First-principles data

* isolated Al adatom on the bare TaC(100) surface: r²SCAN+rVV10 distance to the nearest C atom (at the easiest hop's saddle) 2.41 Å, height above the clean surface's outermost atom (at the easiest hop's saddle) 1.92 Å, Bader charge (at the easiest hop's saddle) 0.68 e, magnitude of its Hirshfeld spin moment (at the easiest hop's saddle) 0.00 μB
* rutile (titanium dioxide), substitutional Ni on the Ti site (Ni$_\text{Ti}$), charge +1, spin 1/2, about C1 symmetry, nucleus: Ni with 6 O at 1.85 to 1.89 Å, part of the defect, 1.85 Å from the atom with the most spin: r²SCAN on HSE06 geometries (remark: this charge is never the stable one; the ground state is unsure) net spin on the atom (in its Voronoi cell) 0.018 electrons